Calculated properties

LDA gives Hf₃TiPoTe [P4mm] an average volume per atom of 23 Å^3/atom.
vdW-DF3-opt2 gives Hg(NH₂)Cl [Pmma] an average volume per atom of 15 Å^3/atom.